When the (001) face of diyttrium carbide (Y$_2$C) (Fd-3m) (slab thickness = 12.8 Å) is calculated with HSE06 hybrid DFT (remark: doubtful: it includes the strain energy of another functional's geometry), the E$_{surf}$ is 0.9 J/m2.
We ran DFT (PBEsol) on S substituting for Te (site 3 of 3) in Y8Sb3Te4 (C2/m) (1 in 8) and found that its D(E) averaged from about 0.4 eV below to about 0.4 eV above E$_F$ is 0.456 states/eV per atom.
We ran r2SCAN meta-GGA on Mg$_4$Co intermetallic (C2/c) and found that its D(E) averaged from about 0.4 eV below to about 0.4 eV above E$_F$ is 0.407 states/eV per atom, its spin polarization near the Fermi level is -18.84 % and its largest local magnetic moment (spin contribution) is 1.553 μ_B.
We ran DFT (PBEsol) on the (101) surface of Ti2TaMn3 (P4/mmm) (11.3 Å film) (remark: doubtful) and found that its E$_{surf}$ is 3.2 J/m2.
When a neutral Zn vacancy (site 1 of 2) in CaZnGe (P-6m2) (36-atom cell, from the pure elements) is calculated with PET-OMat-S (machine-learned potential), the E$_{form}$ is 1.1 eV.
When K2MnH6 (Fm-3m) is calculated with DD-RSH-CAM, the calculated largest eigenvalue gap in the neighborhood of the Fermi level is 5.415 eV, the calculated E$_{gap}$ (HOMO-LUMO) is 5.415 eV and the largest local magnetic moment (spin contribution) is 3.058 μ_B.
When CdCuSi$_2$P$_4$ (I-4) is calculated with MS1, the V/N is 20 Å^3/atom.
We ran MACE-MPA-0 (machine-learned potential) on the point defect Ni$_{Rh}$ (site 1 of 3) in strontium lanthanum rhodium antimonide (Sr$_2$LaRh$_4$Sb$_3$) (C222) (1 out of 12) and found that its substitution energy is 0.6 eV.
We ran HSE06 hybrid DFT on the point defect V$_{Ag}^{0}$ in Ag$_2$Cu$_3$ intermetallic (P4$_2$/m) (Ag-rich limit, 30-atom supercell) (remark: doubtful: it includes the strain energy of another functional's geometry) and found that its E$_{form}$ is 0.8 eV.
When the point defect H$_{i}^{0}$ in manganese gallium sulfide (Mn$_2$Ga$_2$S$_5$) (P-3m1) (pure-element reservoirs, 36-atom supercell) is calculated with SevenNet-0 (machine-learned potential) (remark: not the ground state; doubtful: it includes the strain energy of another functional's geometry), the E$_{form}$ is 1.2 eV.
When the (001) face of yttrium disulfide (YS$_2$) (P2$_1$/c) (slab thickness = 11.6 Å) is calculated with TM, the ionization potential (IP) is 5.4 eV.
We ran vdW-DF2 on BaCa3La2N4 (Pm) and found that its V/N is 25 Å^3/atom.
We ran vdW-DF-C09 on the point defect Cu$_{Au}$ in Ta$_4$AuSiC$_2$ (P-6m2) (1 out of 4) and found that its D(E) averaged from about 0.4 eV below to about 0.4 eV above E$_F$ is 0.437 states/eV per atom.
When the (110) face of PtAg$_3$Zn$_4$ intermetallic (P4/mmm) (slab thickness = 10.2 Å) is calculated with DFT-LDA (remark: doubtful), the D(E) averaged from about 0.2 eV below to about 0.2 eV above E$_F$ is 0.372 states/eV per atom.
We ran r2SCAN meta-GGA on the (010) surface of Zr3TiVN5 (Imm2) (4.4 Å film) (remark: not the ground state) and found that its D(E) averaged from about 0.2 eV below to about 0.2 eV above E$_F$ is 0.531 states/eV per atom, its spin polarization near the Fermi level is 14.86 % and its largest local magnetic moment (spin contribution) is 1.873 μ_B.
When the (11-20) face of Mo$_3$Ru$_5$ intermetallic (P-6m2) (slab thickness = 6.8 Å) is calculated with r²SCAN+D3(BJ), the D(E) averaged from about 0.2 eV below to about 0.2 eV above E$_F$ is 1.113 states/eV per atom.
We ran PET-OMat-S (machine-learned potential) on Nb$_6$SnGeC$_2$ (Amm2) and found that its V/N is 16 Å^3/atom.
We ran DFT (PBEsol) on a neutral As vacancy (site 4 of 4) in Al2PAs (P3m1) (64-atom cell) (remark: doubtful: the moment doesn't fit the electron count, so bands are partly filled on this k-mesh) and found that its net spin magnetic moment per cell is 0.778 μ_B and its largest local magnetic moment (spin contribution) is 0.068 μ_B.
We ran SOGGA11 on the point defect V$_{Te}^{0}$ (site 1 of 2) in Y$_8$Bi$_3$SbTe$_4$ (R-3m) (cell size N$_{atoms}$ = 32) and found that its D(E) averaged from about 0.4 eV below to about 0.4 eV above E$_F$ is 0.435 states/eV per atom.
We ran HSE06 hybrid DFT on Fe$_7$GaAl$_4$ intermetallic (P-3m1) and found that its calculated bandgap is 0.0 eV.
When the (100) face of zirconium titanium nitride (Zr$_3$TiN$_4$) (I4/mmm) (slab thickness = 4.5 Å) is calculated with DFT (PBEsol) (remark: doubtful), the D(E) averaged from about 0.2 eV below to about 0.2 eV above E$_F$ is 0.476 states/eV per atom.
When SrMg$_2$AsP (Cmmm) is calculated with DFT-LDA (remark: doubtful: it includes the strain energy of another functional's geometry), the formation energy is -0.9 eV per atom.
When the (101) face of Pt$_4$NiAu intermetallic (P4/mmm) (slab thickness = 10.7 Å) is calculated with HSE06 hybrid DFT (remark: doubtful: it includes the strain energy of another functional's geometry), the E$_{surf}$ is 1.5 J/m2.
When the point defect Zn$_{Ni}$ in L10 NiPt (P4/mmm) (1 out of 16) is calculated with SOGGA, the D(E) averaged from about 0.4 eV below to about 0.4 eV above E$_F$ is 1.469 states/eV per atom, the spin polarization near the Fermi level is -34.81 %, the net spin magnetic moment per cell is 15.55 μ_B and the largest local magnetic moment (spin contribution) is 0.751 μ_B.